Calculated properties

At the rVV10 level, C₃H₉BrSn (P2₁/m, no. 11) (remark: doubtful) shows an average electron effective mass of 0.58 m₀.
According to DFT (r2SCAN), ScInO₃ (R3m, no. 160) has an average electron effective mass of 0.31 m₀.
According to DFT (r2SCAN), delafossite LaCuO2 (R-3m) (-1.5% biaxial strain in the (11-20) plane) has an average electron effective mass of 0.70 m₀.
At the hybrid DFT (HSE06) level, wolframite-type TaGaO₄ (P2/c, no. 13) (+2% biaxial strain in the (001) plane) shows an average electron effective mass of 0.85 m₀.
According to SCAN, Bi₂GeN₂O₂ (P-3m1, no. 164) has an average electron effective mass of 0.41 m₀.
At the WC level, GeIn₂Te₄ (I-4, no. 82) shows an average electron effective mass of 0.55 m₀.
According to hybrid DFT (HSE06), BiLi₅O₅ (C2/m, no. 12) has an average electron effective mass of 0.55 m₀.
At the hybrid DFT (HSE06) level, Li4ZrS4 (I-42m) shows an average electron effective mass of 0.71 m₀.
At the BLYP+D3(BJ) level, Bi₃Sr₄Li₄Sb (I4mm, no. 107) (+1.5% uniaxial strain along [100], other dimensions held) (remark: doubtful) shows an average electron effective mass of 0.50 m₀.
According to DFT (r2SCAN), Pb₂LiKS₃ (Cm, no. 8) has an average electron effective mass of 0.85 m₀.
At the DFT (r2SCAN) level, MnCN2 (P-6m2) shows an average electron effective mass of 1.38 m₀.
At the hybrid DFT (HSE06) level, CS₂ (P4₂/mnm, no. 136) (remark: doubtful) shows an average electron effective mass of 1.05 m₀.
At the HSE06+D3(BJ) level, C₁₁H₁₂FIN₄O₃ (P1, no. 1) (at 2 GPa) (remark: doubtful) shows an average electron effective mass of 1.52 m₀.
At the hybrid DFT (HSE06) level, ordered Cd₂Ge₀.₅Si₀.₅O₄ (P2/m, no. 10) (+2.4% biaxial strain in the (010) plane, other dimensions held) shows an average electron effective mass of 0.21 m₀.
According to DFT (r2SCAN), ordered Rb₀.₅K₀.₅PbP (P3m1, no. 156) (on the lattice of RbKPb2As2) has an average electron effective mass of 0.50 m₀.
At the MS-B86bl level, orthorhombic tridymite (SiO₂) (C222₁, no. 20) (-1% uniaxial strain along [100]) shows an average electron effective mass of 0.56 m₀. When SiO2 (amorphous) is measured, the electron mass is 0.5 m_e (film, tunnelling effective mass, thermally grown thin oxide, Fowler-Nordheim tunnelling).